Calculated properties

## CaRhP in P-6m2
PET-OMat-S (machine-learned potential) results
compression modulus: 93 GPa